First-principles data

Task: estimate the r²SCAN result for AlBP<sub>2</sub> in P-4m2.
Answer: lowest optical phonon at the zone centre (negative if imaginary) 203.3 cm⁻¹

Task: estimate the GGA-PBE result for zinc-blende GaSb in F-43m.
Answer: volume 30 Å³ per atom

Task: estimate the SevenNet-0 (machine-learned potential) result for LaRuSi in P4/nmm (-4.5% biaxial strain in the (001) plane).
Answer: lowest optical phonon at the zone centre (negative if imaginary) 67.36 cm⁻¹

Q: What does GGA-PBE give for V<sub>2</sub>WTiO<sub>8</sub> in Pm?
A: The formation energy is -2.4 eV per atom.